Computed values

Ag-for-Cu substitution in amorphous Cu50Ta50, site average / DFT (r2SCAN) (remark: not checked against measurements; a learned potential made the glass; only 2 sites gave a value; sites were chosen for an easy hop of the host's atom) / dopant–vacancy pair binding energy, adjacent Cu vacancy, positive if attractive 0.11 eV / ΔE‡ for the hop into a neighboring Cu vacancy 0.50 eV
H3O⁺-assisted HF attack on SiH2(OH)–OSiH3 (molecular model of hydrogen silsesquioxane) in water with cleavage of the Si–O bond, 1 M pre-complexed etchant, +3 explicit H2O, associative route / ωB97M-V/SMD//B3LYP-D4 (remark: this method missed its lab check) / electronic energy ΔE of the prereaction complex referenced to the free reactants -29.8 kJ/mol / electronic energy of TS1 (Si–F bond formation and 3 H transfers) relative to the separated reactants -9.8 kJ/mol / first-intermediate (adduct) electronic energy relative to the free reactants -57.2 kJ/mol / ΔE_elec of the H-transfer transition state TS2 vs. separated reactants -22.8 kJ/mol / INT2 (adduct) electronic energy relative to infinitely separated reactants -30.0 kJ/mol / third-step (H transfer) transition-state electronic energy relative to the reactants at infinite separation -30.3 kJ/mol
hcp Ti, Va_Ti-Si_Ti complex, in the most stable geometry along its diffusion pathway / DFT (PBEsol) / solute local moment 0.0 μB / defect-induced magnetic moment change ΔM 0.0 μB
gas-phase dissociative ionization e⁻ + Ni(CO)3(SMe2) → Ni(CO)2(SMe2)⁺ + CO + 2 e⁻ / B2GP-PLYP-D3(BJ)//ωB97X-D3(BJ) (remark: not checked against measurements; the double hybrid and the other functionals disagree) / thermochemical threshold at 0 K 10.06 eV
amorphous InGaZnO_x (In/Ga/Zn molar ratio 5/1/3), O atom (bonded to 3 In and 1 Zn at 2.01 to 2.32 Å), quenched structure 2, no defects / DFT (r2SCAN) (remark: such values missed their lab check; a learned potential made the glass) / ¹⁷O QCC (C_Q) -1.29 MHz / EFG tensor asymmetry 0.72
α-GeTe, Zn_Ge / r2SCAN+rVV10 with HSE06 band edges (remark: a further charge may be stable; this method missed its lab check) / sole stable charge state 0.00 e
a Si dangling bond (backed by two Si and one O) near the interface of SiO2 on Si(001), 1.2 Å into the Si from interface 1, total charge 0, reaction: Si-H + H′2 → Si-H′ + HH′ / r2SCAN+rVV10 (remark: one path at one site in one model; the same calculation in HSE06 missed its lab check) / forward barrier height 2.06 eV / Ea,rev 1.44 eV / ΔE = E_final − E_initial 0.62 eV
Hf(OtBu)4 adsorbed on bare Cu2O(111), coverage 0.81 per nm², intact / r2SCAN+rVV10 / shortest Hf-O bond length between adsorbate and surface 2.07 Å / shortest O-Cu bond length between adsorbate and surface 1.90 Å / largest Δr(Hf–O) upon adsorption 0.242 Å / largest Δr(C–O) upon adsorption 0.056 Å
gas-phase dissociative ionization e⁻ + AlMe(OAc) → AlMe + OAc⁺ (rearranged) + 2 e⁻ / B2GP-PLYP-D3(BJ)//ωB97X-D3(BJ) (remark: not checked against measurements) / thermochemical threshold at 0 K 11.81 eV
amorphous InGaZnO_x (In/Ga/Zn molar ratio 1/3/2), O atom (neighbours Ga at 1.89 Å (which has 5 O), Zn at 1.97 Å (4 O), In at 2.02 Å (4 O); 3.06 Å from the defect) at an O vacancy holding two H (charge 0; as two H on metals; the missing O was bonded to 2 In, 1 Ga and 1 Zn; nearest metals In at 1.6 Å, Ga at 1.8 Å, Zn at 2.7 Å, In at 3.3 Å and Ga at 3.8 Å) / LAK on r2SCAN geometries (remark: such values missed their lab check; a learned potential made the glass; the structure isn't a minimum in HSE06; includes a lasting rearrangement of the glass) / ¹⁷O QCC (C_Q) 4.42 MHz / EFG tensor asymmetry 0.27
a-SiO2 (4.1 OH/nm²), O atom (in C3H9OSi; bonded to C and Si; accepting an H bond from O) of the adsorbed product of the step O-H* + SiMe3(OMe) → O-SiMe2(OMe)* + CH4, surface concentration Γ = 0.69 nm⁻² / HSE06 ΔSCF on r2SCAN+rVV10 geometries (remark: not checked against measurements; one small patch, and a learned potential made the glass; the surface is metastable, as it has a lower form; the product may have lower forms) / core-level O 1s binding-energy shift (relative to O bonded to C and Si in gaseous SiMe3(OMe)) 0.69 eV
an isolated pair of neutral Se and Ru atoms, lowest electronic state found, relative to the separate atoms / scalar-relativistic Hartree-Fock (remark: not checked against measurements) / interaction potential at an internuclear distance of 0.7 Å 702.9 eV / interaction potential at an internuclear distance of 0.8 Å 435.8 eV / interaction potential at an internuclear distance of 0.9 Å 276.6 eV / interaction potential at an internuclear distance of 1 Å 176.5 eV / interaction potential at an internuclear distance of 1.1 Å 111.8 eV / interaction potential at an internuclear distance of 1.2 Å 70.91 eV
Ru (space group No. 194), interstitial Cl (Cl_i) diffusion, direction of maximum diffusivity, only weakly anisotropic, in 1 bar Cl2, extrapolated from the dilute limit ignoring compound formation / r2SCAN + harmonic transition-state theory (remark: not checked against measurements; the small cell strains the interstitial, raising its energy; the small cell strains the saddle, raising its energy) / log₁₀ of the permeability Φ (atoms m⁻¹ s⁻¹) at 100 °C -87.0 / log₁₀ of the permeability Φ (atoms m⁻¹ s⁻¹) at 400 °C -40.5 / log₁₀ of the permeability Φ (atoms m⁻¹ s⁻¹) at 800 °C -18.8
aqueous Si-Br bond hydrolysis in the halogen-etched Si model cluster SiH2(SiH3)-Br, associative mechanism, in pure water, 3 extra water molecules treated explicitly / LC-ωPBE-D3(BJ)/SMD//B3LYP-D4 (remark: this method missed its lab check) / Gibbs free energy of the reactant complex relative to the separated reactants at 25 °C 22.6 kJ/mol / ΔGIM relative to the sum of the isolated reactants (adduct intermediate, T = 25 °C) 12.1 kJ/mol / Gibbs free energy of the product complex relative to the separated reactants at 25 °C -10.1 kJ/mol
Ge, O_i-F_i complex, at the measured lattice, charge -1, atom: Ge with 1 O at 1.79 Å, 1 F at 2.13 Å and 3 Ge at 2.42 to 2.48 Å, 1.8 Å from the defect / r2SCAN ΔSCF (remark: such values missed their lab check; one k-point can split like atoms by about 0.3 eV) / initial-state contribution to the Ge 2p core-level shift relative to the perfect crystal -0.41 eV / ΔEB(Ge 2p) due to final-state effects (vs. the pristine host) 0.34 eV
borosilicate glass with four B to 15 Si (modelled as Si30B8O72), reaction B-O + H2O → B-OH + H-O of one molecule with one B-O bond, at one 1.37 Å bond picked for a low transition state, with the attacked B bonded to 3 O, and the leaving O to 1 B and 1 Si at an angle of 124° to the bond, with the molecule beside it, before it reacts / r2SCAN+rVV10 (remark: the glass is a bond-switching model) / r(B_attacked–O_leaving) 1.42 Å / r(B_attacked–O_molecule) 1.71 Å / O(molecule)–H(transferred) distance 0.98 Å / distance of the transferred hydrogen atom from the leaving oxygen atom 2.43 Å
surface-fluorinated α-Al2O3(0001), 10.2 F nm⁻², ligand transfer F* + Al(CH3)3 → CH3* + AlF(CH3)2, which hands CH3 to a top Al atom (originally bonded to 2 O and 2 F), 1.37 nm² slab cell / r2SCAN+rVV10 (remark: this method missed its lab check on barriers; a higher saddle may lie on the way; the saddle may be that of another motion; the starting site has a lower form) / ΔE‡ relative to the adsorbed state 0.20 eV / energy of the transition state relative to the isolated reactants -1.30 eV / activation energy of the reverse reaction, measured from the adsorbed products 0.34 eV / overall activation barrier including product desorption (maximum energy increase from any state to a subsequent one) 1.21 eV
anatase TiO2, Al_Ti, charge 0, spin 1/2, about Cs symmetry, nucleus: O with 1 Al at 1.94 Å and 2 Ti at 2.07 to 2.28 Å, with the most spin / r2SCAN on HSE06 geometries (remark: a lower, rearranged state exists) / ¹⁷O nuclear quadrupole coupling e²Qq/h -13.1 MHz / local spin population from Voronoi analysis 0.811 electrons
Si dangling bond (backed by three N) near the interface of SiO2 on Si3N4 (model 2), within non-crystalline Si3N4, 2.4 Å from interface no. 2 / hybrid DFT (HSE06) (remark: one site in one model; this method missed its lab check) / (0/-1) charge transition level above the VBM of amorphous SiO2 5.17 eV / Ec − E(0/-1), amorphous SiO2 2.30 eV
*MoO(OH)I2 → *MoO2I2 + *H over Mo(111) / harmonic transition-state theory on optB88-vdW//rev-vdW-DF2 (remark: the same calculation in rev-vdW-DF2 missed its lab check on barriers; the barrier may be far too high, as the path may not begin at the reactant's lowest pose) / 200 °C forward rate constant, log10(k/s⁻¹) -4.3 / 300 °C forward rate constant, log10(k/s⁻¹) -1.3 / 400 °C forward rate constant, log10(k/s⁻¹) 0.8
gas-phase dissociation NMe2 → MeN=CH2 + H, parent molecule: dimethylaminyl radical / PBE0-D3(BJ)//ωB97X-D3(BJ) (remark: not checked against measurements) / bond dissociation energy at 0 K 1.56 eV
single O atom inserted into amorphous Ta2N, avg. across cells / DFT (r2SCAN) (remark: not checked against measurements; a learned potential made the glass) / zero-point correction to the activation energy of permeation (from triplet O2 gas) 0.02 eV
H-covered Si(001)-2×1, reaction H* + H* → H2(g) (recombinative desorption) at the two atoms of one dimer (Si-H and Si-H), 2.36 nm² cell / RPBE//r2SCAN+rVV10 (remark: r2SCAN+rVV10 missed its lab check on barriers) / activation barrier 2.54 eV / reverse reaction barrier relative to the adsorbed product state 0.67 eV
polar orthorhombic (Pca21) Hf0.5Zr0.5O2 with Ca on 9.38% of the cation sites and compensating vacancies on 4.69% of the O sites, stress-free, one quasi-random Zr15Hf14Ca3O61 cell / r2SCAN+rVV10 (remark: not checked against measurements; a more distorted form of the stress-free polar phase is lower) / a lattice parameter 5.242 Å / unit-cell edge b 5.067 Å / c 5.134 Å
a-InZnO (In:Zn = 1:2), O atom (bonded to 1 In and 3 Zn; 2.66 Å from the defect) at an O vacancy holding two H (charge 0; as two H on metals; the missing O was bonded to 2 In and 2 Zn; nearest metals Zn at 1.9 Å, In at 2.1 Å, In at 2.2 Å, Zn at 3.0 Å and Zn at 3.3 Å) / LAK on r2SCAN geometries (remark: such values missed their lab check; a learned potential made the glass) / ¹⁷O QCC (C_Q) 1.34 MHz
amorphous InGaZnO_x (In/Ga/Zn molar ratio 2/1/1), Ga atom (bonded to 4 O; 3.29 Å from the defect) at an O vacancy (charge +2; the missing O was bonded to 2 In and 2 Zn; nearest metals Zn at 1.8 Å, Zn at 2.1 Å, In at 2.3 Å, In at 2.7 Å and Ga at 3.3 Å) / DFT (r2SCAN) (remark: not checked against measurements; a learned potential made the glass; includes a lasting rearrangement of the glass; without the cell's charged background, about 0.2 eV higher per unit of positive charge; with the core hole its sign may differ) / initial-state gallium 1s core-electron binding energy minus its mean value in the film without defects -0.29 eV / Ga 1s binding energy shift without final-state effects, relative to the same atom in the absence of the defect 0.02 eV
a free-standing (111) film of 5 cation layers cut from polar orthorhombic (Pca21) Hf0.5Zr0.5O2, polar axis c, Hf and Zr in alternate planes, at -1.5% biaxial strain, bare / r2SCAN+rVV10 (remark: not checked against measurements; the k-mesh can miss a band edge) / EA (bulk band edge, positive polar face) 1.71 eV / electron affinity (EA) based on the bulk conduction band edge, on the face with negative polarisation charge 3.87 eV
short-circuited TaN(111)/Zn0.67Mg0.33O(0001)/TaN(111) capacitor with a wurtzite film and Ta-terminated electrodes, t = 8 cation layers, cation-ordered alloy (minority species in zigzag chains), TaN (B1) strained to lattice-match the film, monodomain state / HSE06 band edges on the r2SCAN+rVV10 line-up (remark: this method missed its lab check; an interface reacted; carriers spilled into the film in r2SCAN+rVV10, so barriers and fields reflect a pinned band edge, not the interface) / electron barrier height for polarization directed away from the interface 0.45 eV / electron barrier height for polarization directed toward the interface 0.00 eV / hole Schottky barrier height with polarization pointing away from the interface 3.01 eV / p-type Schottky barrier with polarisation pointing towards the interface 3.46 eV
gas-phase CH3OH activation by RhCl(CO)2 through oxidative addition to yield RhH(CH3O)Cl(CO)2 / PBE0-D3(BJ)//ωB97X-D3(BJ) (remark: the same calculation in ωB97M-V missed its lab check on activation energies) / activation enthalpy at 298 K relative to the separated reactants on the singlet surface 73.4 kJ/mol
OH-covered monoclinic HfO2(-111) (2.3 terminal OH nm⁻², 2.3 bridging OH nm⁻²), band of the skeletal bend at C bonded to C and three F (mixed with the skeletal bend at C bonded to C and two O; the 3rd highest in wavenumber of 4 such; 3 modes per cell) at the reacting site after the step OH* + CF3COOH → O2CCF3* + H2O, 1.3 nm² per periodic cell / r2SCAN+rVV10 (remark: such values missed their lab check in r2SCAN+rVV10; the product may have lower forms) / intensity-weighted band centre (harmonic) 490 1/cm / harmonic frequency ω of the deuterated analog (D for H) 490 1/cm
H_i in a-In-Zn-O (In:Zn = 5:1), independent structural model 4 with 174 atoms / DD-PBE0 (remark: a learned potential made the glass; not checked against measurements) / (+1/-1) transition level below the conduction band minimum (most stable site for each charge state, hydride only for charge -1) -1.14 eV / E_CBM − ε(+1/-1), each charge state in its own ground-state site -0.50 eV
the aqueous conversion of [LaCl(H2O)7]²⁺ (square antiprismatic, singlet) to [LaCl(H2O)6]²⁺ (capped octahedral, singlet), balanced by liquid water / r2SCAN-D4/SMD//B3LYP-D4 with no outer waters (remark: not checked against measurements) / standard Gibbs energy change at 25 °C 9.9 kJ/mol